DFT results

DFT-r2SCAN run on Ni₉Ga₂Te [P4/mmm] finished: net spin moment = 0.16 Bohr magnetons per atom
DFT-r2SCAN run on MgTiNb [P4/nmm] finished: net spin moment = 0.00 Bohr magnetons per atom
DFT-r2SCAN run on V₃NiIr₂ [Cmmm] finished: net spin moment = 0.00 Bohr magnetons per atom
DFT-r2SCAN run on SrCo₂AsP [I4mm] finished: net spin moment = 0.24 Bohr magnetons per atom
DFT-r2SCAN run on CuMg₂(PO₄)₂ [P-1] finished: net spin moment = 0.08 Bohr magnetons per atom
DFT-r2SCAN run on Sc₆PdTe₂ [P-62m] finished: net spin moment = 0.04 Bohr magnetons per atom
r²SCAN+U run on MnNpF₆ [Fm-3m] finished: net spin moment = 1.00 Bohr magnetons per atom
DFT-r2SCAN run on CrZn₁₅ [P-6m2] finished: net spin moment = 0.00 Bohr magnetons per atom
DFT-r2SCAN run on Cs4(O2)6Cl [Im-3] finished: net spin moment = 0.18 Bohr magnetons per atom
r²SCAN+rVV10 run on KLiCuBr₄ [P-1] finished: net spin moment = 0.00 Bohr magnetons per atom
DFT-r2SCAN run on La₁₀RuAl₃ [P6₃/mmc] finished: net spin moment = 0.12 Bohr magnetons per atom
r²SCAN+U run on Rb3BaMn2F9 [P-3m1] finished: net spin moment = 0.00 Bohr magnetons per atom
r²SCAN+U+rVV10 run on MnICl₃ [P2₁/c] finished: net spin moment = 0.00 Bohr magnetons per atom
r²SCAN+U run on Fe4OF7 [Cmc21] finished: net spin moment = 0.08 Bohr magnetons per atom
r²SCAN+U run on Cr₄OF₁₁ [P1] finished: net spin moment = 0.69 Bohr magnetons per atom
r²SCAN+rVV10 run on Rb₂CrSe₂ [Ibam] finished: net spin moment = 0.00 Bohr magnetons per atom